DFT results

Q: What does r2SCAN meta-GGA give for ScMnSi2 (space group Pbam)?
A: The Sc 3d orbital occupancy per atom is 2.0, the occupied Sc 3d band center relative to the Fermi level is -2.17 eV, the Mn 3d orbital occupancy per atom is 5.9, the occupied Mn 3d band center relative to the Fermi level is -2.28 eV, the Si 3p orbital occupancy per atom is 3.0 and the occupied Si 3p band center relative to the Fermi level is -3.44 eV.